{"compound": "TeSe4", "space_group": "Cc, #9", "method": "HSE06 + spin-orbit coupling", "undoped Seebeck coefficient (best conducting, 600 K) [μV/K]": 430, "undoped Seebeck coefficient (best conducting, 900 K) [μV/K]": 318, "undoped Seebeck coefficient (second, 600 K) [μV/K]": 353, "undoped Seebeck coefficient (second, 900 K) [μV/K]": 277, "undoped Seebeck coefficient (third, 600 K) [μV/K]": -962, "undoped Seebeck coefficient (third, 900 K) [μV/K]": -642}
{"compound": "Ag2AlBr5 (silver aluminum bromide)", "space_group": "C2/c, #15", "method": "r²SCAN+rVV10", "nearest neighbours (Al–Br) [Å]": 2.29, "nearest neighbours (Ag–Br) [Å]": 2.75}
{"compound": "Zn2Sn2SbP3", "space_group": "C2, #5", "method": "r²SCAN and r²SCAN+rVV10", "electronic permittivity": 12.3, "ionic permittivity": 2.13, "refractive index": 3.51, "birefringence": 0.199, "reflectance below the gap": 0.310, "electronic polarisability [Å³ per formula unit]": 36.7}
{"compound": "ordered InAs0.875P0.125", "space_group": "F-43m, #216", "system": "calculated at 600 K", "method": "r²SCAN+rVV10", "cubic forces at classical thermal displacements percent of harmonic": 25, "four phonon percent of heat carrying phonons scattering": 40}
{"compound": "Y6UO12 (yttrium uranium oxide)", "space_group": "R-3, #148", "system": "calculated at 300 K", "method": "r²SCAN", "lattice thermal conductivity within one 100 nm grain (a) [W/(m K)]": 3.0, "lattice thermal conductivity within one 100 nm grain (b) [W/(m K)]": 3.0, "lattice thermal conductivity within one 100 nm grain (c) [W/(m K)]": 3.7}
{"compound": "Ba4Nb3O10 (barium niobium oxide)", "space_group": "I4/mmm, #139", "method": "r²SCAN", "phonon-limited resistivity at 300 K [μΩ cm]": 20}
{"compound": "Cu2ZrSe3 (copper zirconium selenide)", "space_group": "C2/m, #12", "method": "r²SCAN", "electron Frohlich coupling": 0.688, "electron polaron binding [meV]": 17, "electron polaron mass [m_e]": 0.95, "hole Frohlich coupling": 0.554, "hole polaron binding [meV]": 13, "hole polaron mass [m_e]": 0.60}
{"compound": "Sr3Al2N4 (strontium aluminum nitride)", "space_group": "Pnna, #52", "system": "p-type carriers", "method": "HSE06 + spin-orbit coupling", "Seebeck coefficient at 900 K (doping 1e+18 per cm³) [μV/K]": 777, "Seebeck coefficient at 900 K (doping 1e+19 per cm³) [μV/K]": 578, "Seebeck coefficient at 900 K (doping 1e+20 per cm³) [μV/K]": 379, "Seebeck coefficient at 900 K (doping 1e+21 per cm³) [μV/K]": 175}